DFT results

| Compound | Space group | System | Functional | N(E) within ~0.4 eV of EF [states/eV per atom] |
|---|---|---|---|---|
| ordered PbGe2.5Si2.5 | P3m1 | -1.6% biaxial strain in the (0001) plane | LAK | 0.084 |